First-principles data

Crystal & System & Functional & Total energy per atom referenced to zero strain [meV per atom] & Uniaxial stress (tension positive) [GPa] \\
\hline
CdI2-type SnSe2 & uniaxial strain ε = +1.5% along [1-100] & SevenNet-0+D3(BJ) (machine-learned potential) & 1.028 & 0.884 \\